DFT results

Crystal  Space group  Theory  Result
monocalcium gallate  P2₁/c  r2SCAN meta-GGA  mean Bader effective charge Q_B of Ca 1.64 e; mean Bader effective charge Q_B of Ga 1.91 e; mean Bader effective charge Q_B of O -1.36 e
Zr₃Au₄Ge₂  P-62m  r2SCAN meta-GGA  mean Bader effective charge Q_B of Zr 1.68 e; mean Bader effective charge Q_B of Au -0.88 e; mean Bader effective charge Q_B of Ge -0.76 e
Ca₂Zn₄Ga₃Ge  P-4m2  r2SCAN meta-GGA  mean Bader effective charge Q_B of Ca 1.40 e; mean Bader effective charge Q_B of Zn -0.22 e; mean Bader effective charge Q_B of Ga -0.45 e; mean Bader effective charge Q_B of Ge -0.56 e
Mg₄ZrPt₁₅  P4/mmm  r2SCAN meta-GGA  mean Bader effective charge Q_B of Mg 1.66 e; mean Bader effective charge Q_B of Zr 1.95 e; mean Bader effective charge Q_B of Pt -0.57 e
Zr₄NbC₄  I4/m  r2SCAN meta-GGA  mean Bader effective charge Q_B of Zr 1.81 e; mean Bader effective charge Q_B of Nb 1.02 e; mean Bader effective charge Q_B of C -2.07 e
W₂SeS₃  P-6m2  r2SCAN+rVV10  mean Bader effective charge Q_B of W 1.38 e; mean Bader effective charge Q_B of Se -0.56 e; mean Bader effective charge Q_B of S -0.73 e
Mg₃CoRh₂Sn₃  P-62m  r2SCAN meta-GGA  mean Bader effective charge Q_B of Mg 1.59 e; mean Bader effective charge Q_B of Co -0.81 e; mean Bader effective charge Q_B of Rh -1.64 e; mean Bader effective charge Q_B of Sn -0.23 e
Na₃Eu₃AlP₄  P6₃mc  r2SCAN meta-GGA  mean Bader effective charge Q_B of Na 0.81 e; mean Bader effective charge Q_B of Eu 1.32 e; mean Bader effective charge Q_B of Al 2.06 e; mean Bader effective charge Q_B of P -2.11 e
YMgGaSn  Pmmm  r2SCAN meta-GGA  mean Bader effective charge Q_B of Y 1.43 e; mean Bader effective charge Q_B of Mg 1.39 e; mean Bader effective charge Q_B of Ga -1.21 e; mean Bader effective charge Q_B of Sn -1.61 e
Pr2Zn17  P63/mmc  r2SCAN meta-GGA  mean Bader effective charge Q_B of Pr 1.40 e; mean Bader effective charge Q_B of Zn -0.17 e
AgCoTe2  R-3m  r2SCAN+rVV10  mean Bader effective charge Q_B of Ag 0.08 e; mean Bader effective charge Q_B of Co 0.19 e; mean Bader effective charge Q_B of Te -0.13 e
Mg2Pt4Ga3  Cmce  r2SCAN meta-GGA  mean Bader effective charge Q_B of Mg 1.64 e; mean Bader effective charge Q_B of Pt -1.31 e; mean Bader effective charge Q_B of Ga 0.65 e
TaRh₂Pd  P4/mmm  r2SCAN meta-GGA  mean Bader effective charge Q_B of Ta 1.59 e; mean Bader effective charge Q_B of Rh -0.54 e; mean Bader effective charge Q_B of Pd -0.50 e
Li₃Ga₂  R-3m  r2SCAN meta-GGA  mean Bader effective charge Q_B of Li 0.84 e; mean Bader effective charge Q_B of Ga -1.26 e
Y₂PtAu  Pmc2₁  r2SCAN meta-GGA  mean Bader effective charge Q_B of Y 1.73 e; mean Bader effective charge Q_B of Pt -1.87 e; mean Bader effective charge Q_B of Au -1.59 e
CaPb₂SnBr₈  P2/m  r2SCAN+rVV10  mean Bader effective charge Q_B of Ca 1.57 e; mean Bader effective charge Q_B of Pb 1.23 e; mean Bader effective charge Q_B of Sn 1.23 e; mean Bader effective charge Q_B of Br -0.66 e
Na₂PuCl₅  Cmcm  r2SCAN+U  mean Bader effective charge Q_B of Na 0.89 e; mean Bader effective charge Q_B of Pu 2.07 e; mean Bader effective charge Q_B of Cl -0.77 e
Na₃PbIn₃I₈  R-3m  r2SCAN+rVV10  mean Bader effective charge Q_B of Na 0.86 e; mean Bader effective charge Q_B of Pb 1.01 e; mean Bader effective charge Q_B of In 0.64 e; mean Bader effective charge Q_B of I -0.69 e
NaHg2F8  C2/m  r2SCAN+rVV10  mean Bader effective charge Q_B of Na 0.91 e; mean Bader effective charge Q_B of Hg 1.76 e; mean Bader effective charge Q_B of F -0.55 e
double perovskite La₂CuIrO₆  P-1  r2SCAN+U  mean Bader effective charge Q_B of La 2.16 e; mean Bader effective charge Q_B of Cu 1.14 e; mean Bader effective charge Q_B of Ir 1.71 e; mean Bader effective charge Q_B of O -1.20 e
Ra₂ScUO₆  Fm-3m  r2SCAN+U  mean Bader effective charge Q_B of Ra 1.61 e; mean Bader effective charge Q_B of Sc 2.11 e; mean Bader effective charge Q_B of U 2.74 e; mean Bader effective charge Q_B of O -1.34 e
C15b GdMgNi₄  -  r2SCAN meta-GGA  mean Bader effective charge Q_B of Gd 1.30 e; mean Bader effective charge Q_B of Mg 1.53 e; mean Bader effective charge Q_B of Ni -0.71 e
Cs₆OCl₄  R-3c  r2SCAN+rVV10  mean Bader effective charge Q_B of Cs 0.81 e; mean Bader effective charge Q_B of O -1.45 e; mean Bader effective charge Q_B of Cl -0.86 e
Sr₂RhAuAl₄  Amm2  r2SCAN meta-GGA  mean Bader effective charge Q_B of Sr 1.35 e; mean Bader effective charge Q_B of Rh -3.61 e; mean Bader effective charge Q_B of Au -3.18 e; mean Bader effective charge Q_B of Al 1.02 e